First-principles data

Zn2TiGeN4 in Pc / HSE06, on the structure from r²SCAN, of the electrons alone, at long wavelengths / birefringence in HSE06: 0.053 / refractive index in HSE06: 2.421
Cl₂F₂RaZn in Cmc2₁ / HSE06, on the structure from r²SCAN, of the electrons alone, at long wavelengths / birefringence in HSE06: 0.057 / refractive index in HSE06: 1.683
GdAuTi2O6 in Pmc21 / HSE06, on the structure from r²SCAN, of the electrons alone, at long wavelengths / birefringence in HSE06: 0.181 / refractive index in HSE06: 2.414
SbAsTe2S in P3m1 / HSE06, on the structure from r²SCAN+rVV10, of the electrons alone, at long wavelengths / birefringence in HSE06: 1.755 / refractive index in HSE06: 4.821
GdAu3O6 in P-3m1 / HSE06, on the structure from r²SCAN, of the electrons alone, at long wavelengths / birefringence in HSE06: 0.513 / refractive index in HSE06: 2.300
platinum(IV) selenide in R3̄m / HSE06, on the structure from r²SCAN+D4, of the electrons alone, at long wavelengths / birefringence in HSE06: 1.285 / refractive index in HSE06: 3.610
O₆SnTi₂ in C2/c / HSE06, on the structure from r²SCAN, of the electrons alone, at long wavelengths / birefringence in HSE06: 0.057 / refractive index in HSE06: 2.224
tin(II) oxide in Pmn2₁ / HSE06, on the structure from r²SCAN+rVV10, of the electrons alone, at long wavelengths / birefringence in HSE06: 0.355 / refractive index in HSE06: 2.474; vs experiment: SnO (P4/nmm): refractive index = 2.78 (at 589 nm)